Computed values

Q: What does r2SCAN+rVV10 give for the (111) face of perovskite-type EuRh3B?
A: The work function is 4.0 eV.

Task: estimate the r²SCAN result for the (112) surface of CoIr4 (I4/m).
Answer: work function 5.1 eV

Task: estimate the r2SCAN+rVV10 result for the (310) face of Si1 Zr3 (P4_2/n, #86).
Answer: work function 3.5 eV

Task: estimate the r²SCAN result for the (0001) face of Te1 Y2 Zn2 (P-6m2, #187).
Answer: work function 4.3 eV

Task: estimate the PBEsol result for the (021) face of ScO (scandium monoxide) (Pmmn, #59).
Answer: work function 3.4 eV

Task: estimate the r²SCAN result for the (211) face of C16 Zr2Ni (NM calculation).
Answer: work function 3.9 eV

Task: estimate the LDA result for the (110) surface of Ta3Al (Cmcm).
Answer: work function 4.4 eV

Q: What does r²SCAN give for the (110) face of Mn1 Pt2 Sc1 (Pmmm, #47)?
A: The work function is 4.2 eV.

Task: estimate the r²SCAN result for the (201) face of Au2 Ca1 Mg4 (P4_2/mnm, #136).
Answer: work function 3.5 eV

Q: What does r²SCAN give for the (061) face of Co2 Dy2 In1 (Cmmm, #65)?
A: The work function is 3.6 eV.

Q: What does r²SCAN give for the (101) face of Cu1 In4 Pt1 (P4/mmm, #123)?
A: The work function is 4.1 eV.

Q: What does r²SCAN give for the (100) face of Fe5 Ga1 Ni6 (Immm, #71)?
A: The work function is 4.6 eV.

Task: estimate the r2SCAN+rVV10 result for the (211) face of Pd (palladium) (Fm-3m, #225).
Answer: work function 5.1 eV
In experiments on Pd (Fm-3m), the work function is 4.99 eV (value at 0 K, vacuum thermionic emission).

Task: estimate the r²SCAN result for the (11-20) face of AlB2-type zirconium diboride (P6/mmm, #191).
Answer: work function 4.0 eV
Measurements on ZrB2 (P6/mmm) find a work function of 3.7 eV (probably effective work function, thermionic emission).

Q: What does PBEsol give for the (001) face of Ru2 Sb2 Sr1 (I4/mmm, #139)?
A: The work function is 2.2 eV.

Task: estimate the r²SCAN result for the (110) surface of Pd3Pb (Pm-3m).
Answer: work function 4.3 eV

Task: estimate the r²SCAN result for the (001) face of N4 Ta1 Zr4 (I4/m, #87).
Answer: work function 2.9 eV

Task: estimate the r²SCAN result for the (121) surface of Sr2FeIrO6 (P-1).
Answer: work function 4.9 eV

Q: What does r²SCAN give for the (111) face of Ga1 Ta1 (Cmcm, #63)?
A: The work function is 4.8 eV.

Q: What does r²SCAN give for the (0001) face of Ca1 Ge1 Ni2 (P6_3/mmc, #194) (NM calculation)?
A: The work function is 2.2 eV.

Q: What does r²SCAN give for the (201) face of C3 Ta2 Ti2 (C2/m, #12)?
A: The work function is 3.3 eV.

Q: What does r²SCAN give for the (100) surface of Ca2Rh3Al5 (Ibam)?
A: The work function is 2.8 eV.

Task: estimate the r2SCAN+rVV10 result for the (112) face of Al9 Mg3 Ni2 (Immm, #71) (NM calculation).
Answer: work function 4.0 eV

Q: What does r²SCAN give for the (10-17) face of La1 Li4 P2 (R-3m, #166)?
A: The work function is 3.2 eV.

Task: estimate the r²SCAN result for the (011) face of Ni1 W1 (P2_1/m, #11) (NM calculation).
Answer: work function 5.0 eV

Q: What does r²SCAN give for the (10-10) surface of Sr3Ga5 (P63/mmc)?
A: The work function is 2.6 eV.

Q: What does r²SCAN give for the (211) face of Hf1 Re1 Ta1 (Imma, #74)?
A: The work function is 3.9 eV.

Task: estimate the RPBE result for the (123) face of Au5 Bi1 Pd6 (Immm, #71).
Answer: work function 4.8 eV

Task: estimate the r²SCAN result for the (101) surface of Y2AgSe (Cmcm).
Answer: work function 3.2 eV

Q: What does r²SCAN give for the (103) face of Al3 Co4 Fe1 (P4/mmm, #123)?
A: The work function is 4.5 eV.

Task: estimate the r²SCAN result for the (0001) surface of Ca2Al3Ge (R-3m).
Answer: work function 2.9 eV

Task: estimate the r²SCAN result for the (10-10) face of Hg3 Ho1 (P6_3/mmc, #194).
Answer: work function 4.1 eV